Calculated properties

Formula & System & Theory & Remark & Desorption energy of the etch product [eV] \\
\hline
fluorinated α-Al2O3(0001) with 10.2 F/nm² & reaction Al(SCH3)* + 2 F* → Al vacancy + AlF2(SCH3)(g) at a top Al atom (originally bonded to 3 F and 3 O), rebuilt surface geometry, in-plane cell area 1.37 nm² & HSE06-D3(BJ)//r2SCAN+rVV10 & not checked against measurements; the surface has many rebuilt forms, and lower ones may exist & 5.45 \\